First-principles data

crystal	symmetry	case	functional	result
Li2TaNbO6	R3	Re substituting for Ta, 1 in 4	PBEsol	unit-cell edge length a 5.133 Å; c lattice constant 13.75 Å; average nearest-neighbor distance at the 6-coordinate dopant site 1.954 Å; volumetric strain based on volume per atom -0.462 %
RhCo<sub>3</sub>Si<sub>4</sub>	R3	Ag substituting for Rh, biaxial ε<sub>∥</sub> = +1.6% in (0001) ({111} in cubic indices), 1/4 substitution	PBE	unit-cell edge length a 6.471 Å; c lattice constant 7.838 Å; average nearest-neighbor distance at the 13-coordinate dopant site 2.659 Å; volumetric strain based on volume per atom 0.912 %
Hf<sub>4</sub>S<sub>5</sub>Se<sub>3</sub>	Cm	-	r2SCAN+D3(BJ)	unit-cell edge length a 13.55 Å; cell length b 3.668 Å; c lattice constant 12.69 Å; ρ 6.572 g/cc; average nearest-neighbor distance 2.557 Å; lattice angle β of the conventional cell 117.1 °
In3PAsSb	P1	-	PBE	unit-cell edge length a 4.419 Å; cell length b 6.260 Å; c lattice constant 7.662 Å; ρ 5.175 g/cc; average nearest-neighbor distance 2.650 Å; average distance d<sub>avg</sub> from P to the 4 nearest atoms 2.610 Å